DFT results

Fe4Co2SiGe (P-4m2) (1 + 1 superlattice) was studied in PBEsol+DMFT, where its highest long-lived on-site d-electron moment in the paramagnetic (PM) phase equals 2.479 μB and its max. d-shell μ_inst equals 2.699 μB.

Within PBEsol+DMFT, dinickel boride (Ni2B) (I4/mcm) is found to have a highest long-lived on-site d-electron moment in the paramagnetic (PM) phase of 0.069 μB, a max. d-shell μ_inst of 1.040 μB and a quasiparticle mass renormalization of 1.360.

Within PBEsol+DMFT, inverse Heusler Fe2CoSi (F-43m) is found to have a highest long-lived on-site d-electron moment in the paramagnetic (PM) phase of 2.432 μB and a max. d-shell μ_inst of 2.668 μB.

HfTaMn2 (P4/mmm) was studied in PBEsol+DMFT, where its highest long-lived on-site d-electron moment in the paramagnetic (PM) phase equals 0.286 μB, its max. d-shell μ_inst equals 1.843 μB and its quasiparticle mass renormalization equals 1.349.